adsorbate-free β-Si3N4(0001), surface Si atom (bonded to 3 N, and to Si of the adsorbate; 0.1 Å below the adsorbate-free surface's top heavy atom) beside the adsorbed product of the step SiCl3* → SiCl2* + Cl* (earlier: Si2Cl6 dissociates at its bond to SiCl3; SiCl3 = trichlorosilyl), coverage 0.67 per nm²; r²SCAN on r²SCAN+rVV10 geometries (remark: the surface is metastable, as it has a lower form; the product may have lower forms); ground-state partial charge on Si from Bader analysis 2.35 e; Bader charge of Si with the core hole (hole charge included) 1.81 e
MgZnSe2 (P-4m2), interstitial Si, an ordered alloy, with the pure elements as reservoirs; DFT-HSE06 (remark: a lower state may be missing; not checked against measurements); formation energy with the Fermi level at midgap 3.51 eV; defect charge state q (EF at midgap) 2 e; formation energy (charge +2, Fermi level at VBM) 0.57 eV; formation energy (charge +1, Fermi level at VBM) 2.16 eV; formation energy (charge 0, Fermi level at VBM) 3.76 eV; formation energy (charge -2, Fermi level at VBM) 9.55 eV
dissociation of adsorbed SiH2I2 into adsorbed SiHI2 and H on the Cl-covered, Si-terminated Mo3Si(110) surface (8.9 Cl nm⁻²), 1.35 nm² cell; rev-vdW-DF2 (remark: the barrier may be too high, as the path starts above the reactants' lowest state; the surface itself rearranges; the layer rearranges into a higher form than its reference, and a lower one may exist); Si–H distance in the transition state, breaking bond 1.75 Å; absolute value of the transition-state imaginary frequency, frozen slab 18 cm⁻¹; net adsorbate charge at the transition state from Bader analysis -0.12 e; zero-point vibrational energy correction to the forward reaction barrier -0.06 eV
Si3N4 capped with SiO2, O vacancy (charge -1; spin moment 1 μB; 0.3 Å into the amorphous Si3N4 from the interface; nearest its centre are Si at 1.3 Å, Si at 1.5 Å and O at 2.1 Å) in a stack; PBEsol on HSE06 geometries (remark: atoms' shifts narrowly missed their lab check; one small model of the interface; the carrier is trapped on other atoms nearby); initial-state shift in the 1s binding energy of one nitrogen atom caused by the defect centered 2.7 Å away -0.31 eV; initial-state shift in the 1s binding energy of one nitrogen atom caused by the defect centered 2.8 Å away -0.53 eV; initial-state shift in the 1s binding energy of one oxygen atom caused by the defect centered 3.1 Å away -0.38 eV; initial-state shift in the 1s binding energy of one nitrogen atom caused by the defect centered 3.2 Å away -1.32 eV; defect-induced Si 2p BE shift without final-state effects (one atom 3.4 Å from the defect center, lower signed value of the 2 site types there) -1.67 eV; defect-induced initial-state Si 2p binding-energy shift for one atom 3.4 Å from the defect center (higher-valued of 2 site types at that distance) -0.47 eV
N2O adsorbed on the clean La2O3(0001) surface of the hexagonal phase, coverage 0.83 per nm², intact; ωB97M-V//r²SCAN+rVV10; electronic adsorption energy ΔE_ads, exothermic negative -0.35 eV
wet chemical oxidation of the Ge-Si bond in SiGe (cluster model GeH(SiH3)2-SiH3) by aqueous H2SO5, 3 further explicit waters, etchant at 1 mol/L, its parts already together, one-step oxidation; B3LYP-D4/C-PCM (remark: this method missed its lab check; ωB97M-V's barriers for Ge and SiGe are far above those from measured etch rates); increase in Gibbs energy at 25 °C across the pair of points setting the barrier in ωB97M-V 106.7 kJ mol⁻¹
Ta4N3 (I4/mmm, #139), Hf_Ta center, vacancy-ordered rock-salt structure, the lowest of the inequivalent sites; RPBE on r²SCAN geometries (remark: not checked against measurements); solution energy of Hf relative to bulk Hf and bulk Ta -1.13 eV
ZrSi2 (Cmcm), dissolved Sn, rich limits set by the pure elements or spontaneous vacancies, ignoring other compounds; PBEsol on r²SCAN geometries (remark: the same calculation in r2SCAN missed its lab check); equilibrium activation energy Q for diffusion via Si vacancies in the Zr-rich limit, measured from its lowest-energy site 0.94 eV; Si-rich equilibrium activation enthalpy of diffusion via V_Si, with its most stable site as the zero of energy 2.08 eV
polar orthorhombic ZrO2 (space group Pca2_1) with 6.25% of the cations replaced by Y and 6.25% by V, stress-free, one quasi-random Zr28Y2V2O64 cell, single domain, axis 1 the long one and 3 along the polarization as counted from fluorite; r²SCAN+rVV10 (remark: not checked against measurements; functionals disagree widely); piezoelectric stress constant e33 -2.98 C m⁻²
reaction Rh(MeCp)(chd)* → Rh(chd)* + (MeCp)* on Rh(100), chd: 1,3-cyclohexadiene; RPBE//rev-vdW-DF2 (remark: an adsorbed state has a lower form, perhaps behind a barrier; the path may rise further; only an estimate, as no saddle converged; the reactant is unbound in this method, so this means little); activation energy from the adsorbed reactant 0.21 eV
Al3Sc (Pm-3m), Be migration by the vacancy mechanism, on Al's site, paired with a vacancy of Al; DFT-r2SCAN (remark: this method missed its lab check); diffusion activation energy at constant vacancy concentration 1.16 eV
a-InGaZnO (In:Ga:Zn = 1:3:6), O atom (neighbours Zn at 1.93 Å (which has 4 O), Zn at 1.97 Å (4 O), Zn at 1.98 Å (3 O), Zn at 2.01 Å (3 O); 1.94 Å from the defect) at an O vacancy with one H 4.2 Å away (charge -1; as H on metal; the missing O was bonded to 1 Ga and 3 Zn; the metals nearest to the vacant site are Zn at 1.4 Å, Zn at 1.4 Å, Zn at 1.6 Å, Zn at 3.4 Å and Zn at 3.4 Å); LAK ΔSCF on r²SCAN geometries (remark: not checked against measurements; a learned potential made the glass; metals trap two of the electrons, and in HSE06 such forms are almost never as stable as charge +1; without the cell's charged background, about 0.2 eV higher per unit of positive charge); core-electron binding energy shift ΔCEBE of O 1s from the O mean in the defect-free film -1.14 eV
the gas-phase oxidative addition IrCl(CO)2 + CH3CH2I → Ir(C2H5)ClI(CO)2; transition-state theory with Eckart tunneling on ωB97M-V//ωB97X-D3(BJ) (remark: this method missed its lab check on rates; may be far slower at low pressure; backside and radical paths weren't searched); log10 of the per-collision reaction probability at 100 °C in the high-pressure limit -7.2; log10 of the per-collision reaction probability at 200 °C in the high-pressure limit -6.9; log10 of the per-collision reaction probability at 300 °C in the high-pressure limit -6.7; log10 of the per-collision reaction probability at 400 °C in the high-pressure limit -6.6
amorphous In-Ga-Zn oxide (In:Ga:Zn = 5:1:3), O atom (of a hydroxyl; neighbours Zn at 2.02 Å (which has 4 O), Zn at 2.03 Å (4 O), Zn at 2.08 Å (4 O); H at 0.997 Å; 1.0 Å from the defect) at interstitial H (charge +1; as a hydroxyl; nearest metals Zn at 2.3 Å, Zn at 2.4 Å, Zn at 2.6 Å, In at 2.8 Å and Zn at 3.0 Å), 1 eV broadening, energy scale calibrated to ZnO's measured peak; r²SCAN with a full core hole (remark: such values missed their lab check; a learned potential made the glass); onset energy of the oxygen K-edge NEXAFS spectrum at the 0.25 Mb level 533.97 eV; center of gravity of the O K-edge absorption from 528 to 548 eV 539.47 eV; E_peak (O K-edge XAS, peak 1 of 2) 535.7 eV; O K-edge absorption peak energy (2nd of 2 peaks) 538.3 eV
amorphous Ga-Zn oxide (Ga:Zn = 2:1), O atom (of a hydroxyl; neighbours Ga at 1.87 Å (which has 5 O), Ga at 1.98 Å (5 O); H at 0.980 Å; 0.98 Å from the defect) at interstitial H (charge +1; as a hydroxyl; nearest metals Ga at 2.4 Å, Zn at 2.5 Å, Ga at 2.6 Å, Ga at 3.0 Å and Ga at 3.1 Å); LAK ΔSCF on r²SCAN geometries (remark: a learned potential made the glass; without the cell's charged background, about 0.2 eV higher per unit of positive charge); core-electron binding energy shift ΔCEBE of O 1s from the O mean in the defect-free film 1.48 eV
hydroxylated α-cristobalite SiO2(101) (single silanols, 4.9 OH/nm²), band of the bend of OH bonded to Si (mixed with the Si-O stretch of OH bonded to Si; motion of the slab's own bonds; 3 modes per cell) at the reacting site after the step Ga-O-H* + HfCl4 → Ga-O-HfCl3* + HCl (earlier: GaMe3 binds at O-H and loses Me as CH4, then H2O replaces the grafted group's Me with OH, releasing CH4 (twice)), 1.6 nm² cell; r²SCAN+rVV10 (remark: such values missed their lab check in r2SCAN+rVV10; the product may have lower forms); intensity-weighted harmonic frequency ΣI_iω_i/ΣI_i 881 cm⁻¹
OsAl (Pm-3m), dissolved Pd, rich limits set by the pure elements or spontaneous vacancies, ignoring other compounds; optB86b-vdW on r²SCAN geometries (remark: the same calculation in r2SCAN missed its lab check; this route is in doubt); Os-rich equilibrium activation enthalpy of diffusion via V_Os, with its most stable site as the zero of energy 4.12 eV; equilibrium activation energy Q for diffusion via Al vacancies in the Os-rich limit, measured from its lowest-energy site 8.08 eV; equilibrium activation energy Q for diffusion via Os vacancies in the Al-rich limit, measured from its lowest-energy site 3.38 eV; Al-rich equilibrium activation enthalpy of diffusion via V_Al, with its most stable site as the zero of energy 10.29 eV
the gas-phase reaction Cu(nacnac)(PH3) → Cu(nacnac) + PH3, nacnac: N,N'-dimethyl-2,4-pentanediiminato; ωB97M-V//PBE0-D3(BJ) (remark: this method missed its lab check); G(products) − G(reactants) at 500 K and 1 bar 29 kJ mol⁻¹; G(products) − G(reactants) at 700 K and 1 bar -1 kJ mol⁻¹
amorphous Ga-Zn-O with Ga:Zn = 1:1, 11 non-hydroxyl O atoms (those within 4 Å of the defect) at interstitial H (charge -1; as a hydroxyl; nearest metals Ga at 2.5 Å, Ga at 2.6 Å, Zn at 2.6 Å, Zn at 2.9 Å and Zn at 3.4 Å); DFT-r2SCAN (remark: not checked against measurements; a learned potential made the glass; metals trap two of the electrons; includes a lasting rearrangement of the glass; without the cell's charged background, about 0.2 eV higher per unit of positive charge); mean initial-state chemical shift in O 1s binding energy with respect to the same sites in the defect-free host 0.02 eV
In-site-doped In2O3 (Ia-3) with [Tl]/([Tl] + [In]) = 1.56% (4.8×10²⁰ cm⁻³), periodic array of neutral dopants, site beside 6 O, at the undoped r2SCAN lattice, site symmetry 2, no spin-orbit coupling; DFT-r2SCAN (remark: not checked against measurements; another form is close in energy, and other methods may prefer it); number of free carriers each dopant contributes to the host bands 0.00
MgZnO2 (Pmc21) with F on 3.12% of the O sites (1.3×10²¹ cm⁻³), ordered alloy, periodic array of neutral dopants, site beside 2 Mg and 2 Zn, at the undoped r2SCAN lattice, site symmetry m, no spin-orbit coupling; DFT-r2SCAN (remark: the same calculation in HSE06 missed its lab check; another form is close in energy, and other methods may prefer it); band-filling shift of the absorption edge for as many electrons in the rigid bands of the dopant-free host 1.109 eV; rigid-band conductivity effective mass of the pure host at the same free-electron density 0.506 m_0; unscreened plasma energy of the undoped host in the rigid-band approximation at the same electron concentration 1.90 eV
HCOOH adsorbed on GaN(0001), with NH2 on three in four of the top Ga atoms and NH3 on the rest, coverage 0.95 per nm², reacted: split into CHO2 (unbound) and H (on N), 1 O-H bond opened; r²SCAN+rVV10 (remark: not checked against measurements; the slab has an unscreened polarization field; other products may be lower); reactive adsorption energy relative to the gas-phase molecule (negative = exothermic) -0.88 eV
boundary diffusion of F along the commensurate (coincidence) Ir(111)/3C-SiC(111) interface, Si termination, matched at 4:3 surface cells, rotated by 30°, SiC strained by 1.9% and 1.9%; RPBE (remark: the same calculation in r2SCAN missed its lab check; an idealized interface); energy of the segregated solute minus that at its most stable site in bulk Ir -2.48 eV
amorphous Ga-Zn-O with Ga:Zn = 5:1, O atom (bonded to 2 Ga and 1 Zn; 3.76 Å from the defect) at an O vacancy holding two H (charge +2; as one H on metal and a hydroxyl; the missing O was bonded to 3 Ga; nearest metals Ga at 1.8 Å, Ga at 2.0 Å, Ga at 2.2 Å, Ga at 3.1 Å and Zn at 3.6 Å); DFT-r2SCAN (remark: not checked against measurements; a learned potential made the glass; without the cell's charged background, about 0.2 eV higher per unit of positive charge; with the core hole its sign may differ); initial-state chemical shift of the O 1s binding energy from its mean in the defect-free film -0.35 eV; initial-state ΔBE(O 1s) vs. the same atom without the defect -0.08 eV
BiSbTe3 (P2/m), Er on Sb's site, an ordered alloy; DD-RSH-CAM; nearest-neighbour Er–Te distance, charge state 0 3.08 Å; displacement of Er from the lattice site in charge state 0 0.12 Å
amorphous In-Zn-O with In:Zn = 2:1, O atom (bonded to 4 Zn; 3.02 Å from the defect) at interstitial H (charge -1; as a hydroxyl; nearest metals Zn at 2.3 Å, Zn at 2.4 Å, Zn at 2.7 Å, In at 2.7 Å and In at 3.0 Å); DFT-r2SCAN (remark: such values missed their lab check; a learned potential made the glass; it may ionize in a larger cell; metals trap two of the electrons, and in HSE06 such forms are almost never as stable as charge +1); ¹⁷O QCC (C_Q) 2.17 MHz; asymmetry parameter η of the electric field gradient tensor 0.84
Br adsorbed on clean Ag(111), coverage 13.9 nm⁻², removal of one surface atom as Ag(g), 0.86 nm² cell; RPBE//r²SCAN+rVV10 (remark: not checked against measurements; a rebuilt layer, which a real surface needn't reach; an upper bound); lowest removal energy found among the sites, with any ligands supplied by the surface 2.26 eV
Ni_4 supported on non-terminated Si(100) with a p(2×2) buckled-dimer structure, unreacted with the surface; rev-vdW-DF2 (remark: the same calculation in r2SCAN+rVV10 missed its lab check; an atom lies within the surface; may include a change of the surface itself; the lowest form lies wholly beneath the top layer; rests on an intact structure that is metastable against reacting with the surface; the flat form may be barely stable, or a saddle; the flat form isn't level); E_upright/heaped − E_flat 1.47 eV
H transfer to the surface (SiH2I2* → SiHI2* + H*) on the Si-terminated (112) slab of tetragonal MoSi2 with a preadsorbed Br layer of 6.5 atoms nm⁻², 1.24 nm² cell; rev-vdW-DF2 (remark: not checked against measurements; the surface itself rearranges; the layer rearranges into a higher form than its reference, and a lower one may exist; the layer has a lower arrangement that the search missed); surface reaction energy ΔE, each adsorbate in its own cell 0.08 eV
Ge(C2H3O2)2(OH)3⁻ (aq), trigonal bipyramidal, singlet, ligand bound by 2 carboxyl O; ligand, in any protonation state: acetate; ωB97M-V/SMD//B3LYP-D4 with 12 explicit outer waters; intrinsic atomic orbital charge summed over the explicit outer waters -0.25 e
a shorted capacitor of polar (Pca21) HfO2 (001) between W(110) electrodes, 8 cation planes thick, bcc W strained to fit the film, abrupt single-domain model, polarization counted from cubic fluorite, polarized from bottom to top, with one O moved from the film's outermost layer into the electrode at the bottom interface, one per 79 Å², neutral cell, planes counted from the interface that the polarization points away from; r²SCAN+rVV10 (remark: not checked against measurements); Bader charge averaged over the cations in cation plane 7 2.65 e; Bader charge averaged over the cations in cation plane 8 2.28 e
amorphous HfO2/amorphous In2O3 heterostructure, O atom (bonded to 2 In at 2.06 to 2.10 Å and 1 Hf at 2.17 Å; 4.1 Å from the defect's centre; 1.4 Å into the amorphous In2O3 from the interface) at Al on In's site with added H (charge +1; 1.0 Å into the amorphous HfO2 from the interface) in a stack; HSE06 ΔSCF (remark: atoms' shifts narrowly missed their lab check; one small model of the interface); O 1s binding energy shift with respect to the same atom without the defect -0.44 eV